Computed values

With r²SCAN, we obtain for an O atom (bonded to 1 Ga and 3 Zn; 3.17 Å from the defect) at an O vacancy (charge 0; the missing O was bonded to 1 Ga and 2 Zn; nearest metals Ga at 1.4 Å, Zn at 1.5 Å, Zn at 1.8 Å, Ga at 3.3 Å and Ga at 3.4 Å) in amorphous gallium zinc oxide with an atomic Ga:Zn ratio of 1:1 (remark: such values missed their lab check; a learned potential made the glass) a ¹⁷O C_Q of -2.27 MHz and a ηQ of 0.50.
Calculations on an O atom (bonded to 3 In and 1 Ga; 2.64 Å from the defect) at interstitial H (charge -1; as H on metal; nearest metals Ga at 1.6 Å, Ga at 2.9 Å, In at 2.9 Å, In at 3.0 Å and Ga at 3.2 Å) in amorphous In-Ga oxide (In:Ga = 3:1) with HSE06 on r2SCAN geometries (remark: such values missed their lab check; a learned potential made the glass; usually not the lowest form at this charge) yield a ¹⁷O C_Q of 1.63 MHz.
Calculations on an O atom (bonded to 1 In and 2 Ga; 3.20 Å from the defect) at an O vacancy (charge 0; the missing O was bonded to 1 In and 2 Ga; nearest metals Ga at 1.3 Å, Ga at 1.8 Å, In at 2.4 Å, Ga at 3.3 Å and Ga at 3.6 Å) in amorphous indium gallium oxide with an atomic In:Ga ratio of 1:5 with HSE06 on r2SCAN geometries (remark: such values missed their lab check; a learned potential made the glass) yield a ¹⁷O C_Q of 5.18 MHz.
With LAK on r2SCAN geometries, we obtain for an O atom (bonded to 3 In and 1 Zn; 3.15 Å from the defect) at interstitial H (charge +1; as a hydroxyl; nearest metals In at 2.7 Å, In at 2.7 Å, In at 2.9 Å, Zn at 3.1 Å and In at 3.1 Å) in a-InGaZnO (In:Ga:Zn = 10:1:1) (remark: such values missed their lab check; a learned potential made the glass) a ¹⁷O C_Q of 3.35 MHz.
Calculations on an O atom (bonded to 2 In and 1 Zn; 2.95 Å from the defect) at an O vacancy (charge +2; the missing O was bonded to 2 In and 1 Zn; nearest metals Zn at 2.3 Å, In at 2.3 Å, In at 2.8 Å, In at 3.1 Å and In at 3.2 Å) in a-InGaZnO (In:Ga:Zn = 2:1:3) with LAK on r2SCAN geometries (remark: such values missed their lab check; a learned potential made the glass) yield a ¹⁷O C_Q of 4.04 MHz.
Calculations on an O atom (bonded to 3 Ga; 2.15 Å from the defect) at interstitial H (charge +1; as a hydroxyl; nearest metals Ga at 2.4 Å, Zn at 2.5 Å, Zn at 2.6 Å, Ga at 2.8 Å and Ga at 3.1 Å) in amorphous gallium zinc oxide with an atomic Ga:Zn ratio of 2:1 with LAK on r2SCAN geometries (remark: such values missed their lab check; a learned potential made the glass) yield a ¹⁷O C_Q of 4.81 MHz.
Calculations on an O atom (bonded to 3 In and 1 Zn at 1.96 to 2.37 Å) in amorphous indium zinc oxide with an atomic In:Zn ratio of 2:1 (melt-quench model no. 6, without defects) with HSE06 on r2SCAN geometries (remark: such values missed their lab check; a learned potential made the glass) yield a ¹⁷O C_Q of 4.24 MHz.
Calculations on an O atom (bonded to 1 In and 2 Ga; to 2 In and 2 Ga without the defect; 3.39 Å from the defect) at interstitial H (charge -1; as a hydroxyl; nearest metals Ga at 2.4 Å, Zn at 2.4 Å, In at 2.5 Å, In at 2.8 Å and Ga at 3.3 Å) in amorphous InGaZnO4 cooled from the melt at 3 K/ps with HSE06 on r2SCAN geometries (remark: such values missed their lab check; a learned potential made the glass; it may ionize in a larger cell; metals trap two of the electrons, and in HSE06 such forms are almost never as stable as charge +1; includes a lasting rearrangement of the glass) yield a ¹⁷O C_Q of 5.41 MHz.
With HSE06 on r2SCAN geometries, we obtain for an O atom (bonded to 1 In and 2 Ga; 2.84 Å from the defect) at interstitial H (charge -1; as a hydroxyl; nearest metals Ga at 2.4 Å, Ga at 2.7 Å, In at 2.8 Å, In at 3.0 Å and Ga at 3.1 Å) in a-InGaZnO (In:Ga:Zn = 1:4:1) (remark: such values missed their lab check; a learned potential made the glass; metals trap two of the electrons, and in HSE06 such forms are almost never as stable as charge +1) a ¹⁷O C_Q of 4.28 MHz.
Calculations on an O atom (bonded to 1 In and 2 Ga at 1.83 to 2.40 Å) in a-InGaZnO (In:Ga:Zn = 2:3:1) (melt-quench model no. 4, without defects) with r²SCAN (remark: such values missed their lab check; a learned potential made the glass) yield a ¹⁷O C_Q of 4.18 MHz and a ηQ of 0.50.
With HSE06 on r2SCAN geometries, we obtain for an O atom (bonded to 2 In and 2 Ga at 1.89 to 2.27 Å) in amorphous indium gallium oxide with an atomic In:Ga ratio of 2:1 (melt-quench model no. 3, without defects) (remark: such values missed their lab check; a learned potential made the glass; the sign means little, as η is near 1) a ¹⁷O C_Q of 3.20 MHz.
With HSE06 on r2SCAN geometries, we obtain for an O atom (bonded to 3 Ga; 2.98 Å from the defect) at interstitial H (charge -1; as H on metal; nearest metals Ga at 1.7 Å, Ga at 1.8 Å, Ga at 2.6 Å, Ga at 2.9 Å and Ga at 3.2 Å) in amorphous form of Ga2O3 (remark: such values missed their lab check; a learned potential made the glass; usually not the lowest form at this charge) a ¹⁷O C_Q of 7.12 MHz.